DFT results

GaAl2N2As [I-4m2]
functional: PET-MAD-S 1.6 (machine-learned potential)
remark: without LO-TO splitting
highest phonon wavenumber at q = 0 (without LO–TO splitting): 626 cm-1

wurtzite cadmium selenide
functional: SCAN
calculated Eg: 0.98 eV
measured: band gap 1.74 eV (α, 298 K)

delafossite CuRhO2 [R-3m], (0001) in-plane biaxial strain of -0.8%
functional: HSE06 hybrid DFT
calculated minimum direct band gap: 2.961 eV

Lu2VPO8 [I-4m2]
functional: DFT (PBEsol)
K0: 150 GPa